Compound & Symmetry & System & Functional & Remark & Result \\
\hline
LiMn3S4F2 & P-3m1 & P substituting for S (3-fold site), 1 in 12 & rVV10 & - & lattice parameter a 3.424 Å; c 15.86 Å; average nearest-neighbor distance at the 3-coordinate dopant site 2.376 Å; relative change in volume per atom -0.028 % \\
MgYZn$_{4}$ & P6/mmm & tin at the magnesium position, 1 in 6 & vdW-DF & doubtful: it includes the strain energy of another functional's geometry & ΔE$_{sub}$ 0.54 eV \\
ordered WS$_{1.5}$Se$_{0.5}$ & P2$_{1}$/m & - & HSEsol & - & calculated bandgap energy 1.45 eV \\
ordered Sn$_{0.6}$Ge$_{0.4}$Se$_{2}$ & P$\bar{3}$m1 & neutral antisite germanium on the selenium sublattice (site 1 of 5), 45-atom cell & rVV10 & - & mean radial shift ⟨Δr⟩ of the defect's first neighbours (negative if inward) 0.099 Å; maximum change in position of a host atom 0.326 Å \\
(100) LaPdAuSn$_{2}$ surface & P4/nmm & 4.6 Å film & DFT-r2SCAN & - & surface energy γ 0.91 J m-2 \\
LaPdCd & P31m & - & r2SCAN+SOC & - & electronic density of states near the Fermi level (within about 0.4 eV) 0.682 states/eV per atom \\
ZrS & P4/nmm & lithium at the zirconium position, 12.5% Li & DFT-HSE06 & - & electronic density of states near the Fermi level (within about 0.4 eV) 0.366 states/eV per atom \\
Mo2S3Te & P2/m & sheet, 1 layer & rVV10 & doubtful & VBM depth below vacuum 6.11 eV \\